Task: estimate the PET-OMAD-S+D3(BJ) (machine-learned potential) result for TiSiC2 in P3m1 (remark: without LO-TO splitting).
Answer: highest zone-center phonon frequency 835 cm-1

Q: What does PET-MAD-S 1.6 (machine-learned potential) give for an atomically thin sheet of WSSe (-0.8% biaxial strain in its plane) (remark: without LO-TO splitting)?
A: The highest zone-center phonon frequency is 406 cm-1.

Q: What does PBE give for TlGaPAs in R3m (remark: without LO-TO splitting)?
A: The highest zone-center phonon frequency is 320 cm-1.

Task: estimate the PBE result for ordered In0.5Al0.5As0.5Sb0.5 in Pmm2 (+1% biaxial strain in the (001) plane) (remark: without LO-TO splitting).
Answer: highest zone-center phonon frequency 312 cm-1

Q: What does PET-MAD-S 1.6 (machine-learned potential) give for ZrTi2NbN4 in Cmmm (remark: without LO-TO splitting)?
A: The highest zone-center phonon frequency is 590 cm-1.

Task: estimate the PBEsol result for SrMgGe in F-43m (remark: without LO-TO splitting).
Answer: highest zone-center phonon frequency 198 cm-1

Q: What does PBE+D4 give for AuAl5S8 in F-43m (remark: without LO-TO splitting)?
A: The highest zone-center phonon frequency is 482 cm-1.

Q: What does PBE+D3(BJ) give for In4Ga4S3Se5 in P3m1 (remark: without LO-TO splitting)?
A: The highest zone-center phonon frequency is 308 cm-1.

Task: estimate the PBEsol result for ordered Ga0.5Al0.5As in P3m1 (remark: without LO-TO splitting).
Answer: highest zone-center phonon frequency 377 cm-1

Task: estimate the MACE-MPA-0 (machine-learned potential) result for Sc2BiNiO6 in R3 (remark: without LO-TO splitting).
Answer: highest zone-center phonon frequency 559 cm-1

Task: estimate the PBE result for ordered AgTa0.5Nb0.5O3 in P4/m (remark: without LO-TO splitting).
Answer: highest zone-center phonon frequency 823 cm-1

Task: estimate the GFN1-xTB (tight binding) result for ordered WZrS2.5Se1.5 in P3m1 (remark: doubtful: it relaxed to a cell whose proportions differ from the given one's by over 8%; without LO-TO splitting).
Answer: highest zone-center phonon frequency 377 cm-1

Task: estimate the revPBE+D3 result for RbLuSe2 in R-3m (+6.75% shear strain between [11-20] and [1-100]) (remark: without LO-TO splitting).
Answer: highest zone-center phonon frequency 181 cm-1

Q: What does rigid-ion Morse (force field) give for Ba2SrTi3O9 in Amm2 (remark: doubtful; without LO-TO splitting)?
A: The highest zone-center phonon frequency is 695 cm-1.

Task: estimate the PBE result for Pt2CuAl6 in I4/mmm (remark: without LO-TO splitting).
Answer: highest zone-center phonon frequency 302 cm-1

Q: What does MACE-MPA-0 (machine-learned potential) give for GeSc2TiO6 in R3 (remark: without LO-TO splitting)?
A: The highest zone-center phonon frequency is 629 cm-1.